Calculated properties

| Formula | System | Theory | Calculated minimum direct band gap [eV] |
|---|---|---|---|
| Sn₃SO₆ | atomically thin sheet | PBE0@PBE | 3.914 |